compound	space group	case	functional	remark	result
α-quartz SiO2	P3221	P on Si's site next to interstitial H, charge +1, spin 1/2, about C1 symmetry, nucleus: O with 1 P at 1.51 Å and 1 Si at 1.65 Å, 1.51 Å from the atom with the most spin	PBEsol on HSE06 geometries	this charge is never the stable one	¹⁷O Fermi contact term -54.9 MHz; ¹⁷O dipolar hyperfine coupling T (A∥ = a_iso + 2T) -18.4 MHz; ¹⁷O quadrupole coupling constant -7.02 MHz; spin density integrated over the atom's Voronoi cell 0.105 electrons
bixbyite Y2O3	-	fluorine-on-oxygen substitution (F_O), charge 0, spin 1/2, about C1 symmetry, nucleus: O with 4 Y at 2.21 to 2.29 Å, 2.21 Å from the atom with the most spin	hybrid DFT (HSE06)	this charge is never the stable one	¹⁷O Fermi contact term -12.8 MHz; ¹⁷O dipolar hyperfine coupling T (A∥ = a_iso + 2T) -3.54 MHz; ¹⁷O quadrupole coupling constant 0.77 MHz; asymmetry of the EFG tensor 0.84; spin density integrated over the atom's Voronoi cell 0.059 electrons; integrated s spin density inside the atomic PAW sphere 0.001 electrons
monoclinic HfO2	P21/c	interstitial Co, charge 0, spin 1/2, about C1 symmetry, nucleus: O with 4 Hf at 2.10 to 2.29 Å, 2.89 Å from the atom with the most spin	r²SCAN on HSE06 geometries	in a test radical the isotropic part was over 25% off the all-electron value	¹⁷O Fermi contact term 11.6 MHz; ¹⁷O dipolar hyperfine coupling T (A∥ = a_iso + 2T) 3.50 MHz
bixbyite In2O3	-	oxygen self-interstitial (O_i), charge -1, spin 1/2, about C1 symmetry, nucleus: O with 4 In at 2.10 to 2.42 Å and 1 O at 2.23 Å, 2.23 Å from the atom with the most spin	hybrid DFT (HSE06)	this charge is never the stable one	¹⁷O Fermi contact term -72.9 MHz; ¹⁷O dipolar hyperfine coupling T (A∥ = a_iso + 2T) -43.3 MHz; ¹⁷O quadrupole coupling constant -3.55 MHz; asymmetry of the EFG tensor 0.41; spin density integrated over the atom's Voronoi cell 0.259 electrons; integrated s spin density inside the atomic PAW sphere 0.011 electrons
InGaZnO4	P2/m	Hf on In's site next to interstitial O, Ga and Zn ordered in rows, charge 0, spin 1/2, on the In site with 6 O at a mean 2.19 Å, about Cs symmetry, nucleus: O with 1 Zn at 1.98 Å and 3 In at 2.09 to 2.21 Å, 2.51 Å from the atom with the most spin, mean of 2 alike	PBEsol on HSE06 geometries	this charge is never the stable one	¹⁷O Fermi contact term -15.0 MHz; ¹⁷O dipolar hyperfine coupling T (A∥ = a_iso + 2T) -6.39 MHz; ¹⁷O quadrupole coupling constant 1.33 MHz; spin density integrated over the atom's Voronoi cell 0.039 electrons
α-Al2O3	R-3c	interstitial Cu, charge 0, spin 1/2, about C1 symmetry, nucleus: O with 4 Al at 1.89 to 2.03 Å and 1 Cu at 2.33 Å, 3.7 Å from the atom with the most spin	hybrid DFT (HSE06)	this charge is never the stable one	¹⁷O Fermi contact term -23.9 MHz; ¹⁷O dipolar hyperfine coupling T (A∥ = a_iso + 2T) -1.62 MHz; ¹⁷O quadrupole coupling constant 2.12 MHz; asymmetry of the EFG tensor 0.61; spin density integrated over the atom's Voronoi cell 0.014 electrons; integrated s spin density inside the atomic PAW sphere 0.002 electrons
HfZrO4	Pc	vacancy of Hf next to a vacancy of O, polar orthorhombic phase, Hf and Zr in alternate (001) planes, charge -1, spin 1/2, on the O site with 2 Hf and 1 Zr at a mean 2.11 Å, about C1 symmetry, nucleus: O with 2 Zr at 2.10 Å, 1 O at 2.22 Å and 1 Hf at 2.70 Å, with the most spin	hybrid DFT (HSE06)	this charge is never the stable one	¹⁷O Fermi contact term -43.0 MHz; ¹⁷O dipolar hyperfine coupling T (A∥ = a_iso + 2T) -107 MHz; ¹⁷O quadrupole coupling constant -11.1 MHz; asymmetry of the EFG tensor 0.22; spin density integrated over the atom's Voronoi cell 0.689 electrons; integrated s spin density inside the atomic PAW sphere 0.010 electrons
baddeleyite (ZrO2)	-	vacancy–vacancy complex (V_Zr–V_O), charge -3, spin 1/2, on the O site with 3 Zr at a mean 2.09 Å, about C1 symmetry, nucleus: O with 4 Zr at 2.12 to 2.28 Å, 4.93 Å from the atom with the most spin	r²SCAN on HSE06 geometries	in a test radical the isotropic part was over 25% off the all-electron value	¹⁷O Fermi contact term -6.86 MHz; ¹⁷O dipolar hyperfine coupling T (A∥ = a_iso + 2T) -1.17 MHz
rutile (TiO2)	-	gallium-on-titanium substitution (Ga_Ti), charge 0, spin 1/2, about C1 symmetry, nucleus: O with 3 Ti at 1.92 to 2.04 Å, 2.74 Å from the atom with the most spin, mean of 2 alike	hybrid DFT (HSE06)	-	¹⁷O Fermi contact term -3.26 MHz; ¹⁷O dipolar hyperfine coupling T (A∥ = a_iso + 2T) -3.59 MHz; ¹⁷O quadrupole coupling constant 1.77 MHz; asymmetry of the EFG tensor 0.71; spin density integrated over the atom's Voronoi cell 0.019 electrons; integrated s spin density inside the atomic PAW sphere 0.001 electrons
beta-Ga2O3	-	hydrogen–magnesium complex (H_i–Mg_Ga), charge +1, spin 1/2, on the Ga site with 6 O at a mean 2.00 Å, about C1 symmetry, nucleus: O with 2 Ga at 1.82 Å and 1 Mg at 1.97 Å, 2.83 Å from the atom with the most spin	PBEsol on HSE06 geometries	-	¹⁷O Fermi contact term -5.39 MHz; ¹⁷O dipolar hyperfine coupling T (A∥ = a_iso + 2T) -13.4 MHz; ¹⁷O quadrupole coupling constant 4.45 MHz; spin density integrated over the atom's Voronoi cell 0.086 electrons
hexagonal La2O3	P-3m1	vacancy–vacancy complex (V_O–V_O), charge -3, spin 3/2, on the O site with 4 La at a mean 2.39 Å and the O site with 4 La at a mean 2.39 Å, about C2h symmetry, nucleus: O with 4 La at 2.31 to 2.42 Å, 2.4 Å from the atom with the most spin, mean of 4 alike	PBEsol on HSE06 geometries	the ground state is unsure	¹⁷O Fermi contact term -0.24 MHz; ¹⁷O dipolar hyperfine coupling T (A∥ = a_iso + 2T) 0.81 MHz; ¹⁷O quadrupole coupling constant 1.04 MHz; spin density integrated over the atom's Voronoi cell 0.116 electrons